First-principles data

| crystal | symmetry | system | method | remark | result |
|---|---|---|---|---|---|
| calomel (mercury monochloride) | - | under biaxial strain of +2% in the (100) plane, other dimensions fixed | rev-vdW-DF2 | doubtful | direction-averaged hole mass m_h (harmonic mean) 1.196 m_0 |
| HgSiCS | P3m1, trigonal | - | RPBE | doubtful: the gap is so narrow that the bands may be inverted | direction-averaged hole mass m_h (harmonic mean) 0.177 m_0 |
| ZnSn3O4 | P4mm, tetragonal | at a pressure of 2 GPa | r2SCAN+rVV10 | - | direction-averaged hole mass m_h (harmonic mean) 0.860 m_0 |
| palladium diselenide | - | free-standing 2D crystal | WC | - | direction-averaged hole mass m_h (harmonic mean) 1.041 m_0 |
| TiWO5 | I4mm, tetragonal | fixed SnWO5 cell | PW91 | doubtful | direction-averaged hole mass m_h (harmonic mean) 1.568 m_0 |
| ScGaAl2N4 | P3m1, trigonal | - | PBEsol | - | direction-averaged hole mass m_h (harmonic mean) 0.780 m_0 |
| α-disodium disulfide | P-62m, hexagonal | ε_[1-100] = -1%, uniaxial | PBE | - | direction-averaged hole mass m_h (harmonic mean) 1.069 m_0; elastic strain energy 0.401 meV atom⁻¹; uniaxial normal stress (compression negative) -0.424 GPa |
| BaSrTi2O6 | P4/mmm | -1.5% biaxial strain in the (001) plane | PBE | doubtful | direction-averaged hole mass m_h (harmonic mean) 1.186 m_0 |
| Mg2CdSnO4 | Pm, monoclinic | at a pressure of 4 GPa | LDA | doubtful: the cells may differ in a second way, such as a distortion that only some of them made, so their differences needn't come from the stated change | direction-averaged hole mass m_h (harmonic mean) 0.667 m_0 |
| K2PdC2 | P-3m1 | -0.75% biaxial strain in the (10-10) plane | PBEsol | doubtful | direction-averaged hole mass m_h (harmonic mean) 0.701 m_0 |
| WMoS3Se | - | sheet, +1.6% uniaxial strain in its plane, at right angles to a shortest lattice vector | GFN1-xTB (tight binding) | - | direction-averaged hole mass m_h (harmonic mean) 1.348 m_0; elastic strain energy 2.204 meV atom⁻¹; uniaxial stress (tension positive) 1.418 N/m |
| scandium orthoaluminate | R3c, rhombohedral | +1% biaxial strain parallel to (0001) | PBE | - | direction-averaged hole mass m_h (harmonic mean) 1.047 m_0; elastic strain energy 2.646 meV atom⁻¹; mean in-plane stress σ_∥ (positive = tensile) 4.487 GPa |